At the HSE06+BSE level, fergusonite lanthanum niobate in C2/c, No. 15 (uniaxial strain ∥ [001]: +1.6%) (remark: doubtful) shows a binding energy of the lowest direct exciton of 0.737 eV, an energy of the lowest bright exciton of 5.013 eV and a refractive index at 589 nm with excitons of 2.183. As measured, unstrained LaNbO4 (fergusonite, C2/c) has a refractive index of 2.077 (single crystal, least principal value).

According to HSE06+BSE, monoclinic aluminum niobate has a binding energy of the lowest direct exciton of 1.083 eV, an energy of the lowest bright exciton of 4.432 eV and a refractive index at 589 nm with excitons of 2.084.

At the HSE06+BSE level, titanium dioxide(B) shows a binding energy of the lowest direct exciton of 0.534 eV, an energy of the lowest bright exciton of 4.032 eV and a refractive index at 589 nm with excitons of 2.454. In experiments on TiO2 (anatase, I41/amd), the refractive index is 2.55 (in air). In experiments on TiO2 (rutile, P42/mnm), the exciton binding energy is 6 meV.

At the HSE06+BSE level, SrGeP₂O₈ in C2/m, No. 12 (uniaxial strain ∥ [010]: -0.5%) shows a binding energy of the lowest direct exciton of 1.212 eV and a refractive index at 589 nm with excitons of 1.744.